DFT results

Al5Co4Ta in P4/mmm was studied in DFT (PBEsol), where its E_f equals -0.54 eV/atom.

Within rVV10, Ge2TiF8 in C2/m is found to have a volume per atom of 14.6 Å3/atom.

Within DFT (PBEsol), HfPt4Sb4Ti2 in I-42m is found to have a volume per atom of 21.6 Å3/atom.

Within mTASK, N3NbZr2 in P-3m1 is found to have an electronic DOS in a window of about ±0.2 eV centered on the Fermi energy of 0.320 states/eV per atom.

CuGeMn2 in P4/mmm was studied in N12, where its volume per atom equals 12.1 Å3/atom.

Lu2N3Zr in P-3m1 was studied in PET-OMAD-S (machine-learned potential) (remark: without LO-TO splitting), where its ω_max(Γ) equals 612 cm-1.

Within DFT (PBEsol), CoMoN2 in P63/mmc is found to have a total magnetic moment per atom of 0.72 Bohr magnetons per atom.

Ga4Ge2TeSe in I-4 was studied in DFT (PBEsol), where its polycrystalline shear modulus in the Voigt-Reuss-Hill approximation equals 30.95 GPa, its Young's modulus (Voigt–Reuss–Hill average) equals 77.99 GPa, its highest Γ-point phonon frequency of the simulation cell equals 287.5 cm-1, its enthalpy of mixing ΔH_mix from the I-42d end members Ga2GeTe and Ga2GeSe equals 7.732 meV atom⁻¹, its Poisson's ratio (Voigt–Reuss–Hill average) equals 0.260 and its longitudinal sound speed in the polycrystalline material equals 4.261 km/s.